Calculated properties

DFT (PBEsol) predicts that tetragonal ordered HfFeIrAl$_{0.5}$Ga$_{0.5}$ (space group P$\bar{4}$m2) has a cell volume per atom of 14.3 Å3/atom.